Calculated properties

HSE predicts that a Bi substitutional on P in InAlP2 (P-4m2) (atoms exchanged with reservoirs of the pure elements) (remark: not checked against measurements) has a defect formation energy E^f for a mid-gap Fermi level of 1.68 eV, a defect charge state q (EF at midgap) of 0.00 e and a defect formation energy of the 0 charge state for EF at the valence band edge of 1.68 eV.